Crystal & Symmetry & System & Theory & Remark & Result \\
\hline
cubic MgTi2O4 & Fd-3m & at 5 GPa & SCAN & - & density of states within about 0.4 eV of the Fermi level 0.559 states/eV per atom \\
B2 YZn & Pm-3m & +2% biaxial strain in the (111) plane & LDA & without LO-TO splitting & top optical phonon 159 cm-1 \\
tetragonal BaCaTi2O6 & I-42m & on the lattice of SrCaTi2O6 & GGA-PBE & - & mean electron mass 1.12 m_e \\
trigonal Mo3VS4Se4 & P3m1 & +1% biaxial strain in the (0001) plane & rSCAN & - & net moment 0.08 μB/atom \\
rhombohedral silver tantalate & R-3c & -1.5% uniaxial strain along [0001] & LDA & - & mean electron mass 0.43 m_e \\
monoclinic WMoTe4 & P2_1/m & - & r²SCAN+D3(BJ) & - & volume 25.9 Å³/atom \\
orthorhombic SnW2SiO8 & Imm2 & - & GGA-PBEsol & - & density of states within about 0.4 eV of the Fermi level 0.438 states/eV per atom \\
rhombohedral NbSeTe & R3m & on the lattice of MoSeTe & r²SCAN+rVV10 & - & density of states at the Fermi level 1.057 states/eV per atom; mean Fermi velocity 2.565 10⁵ m/s \\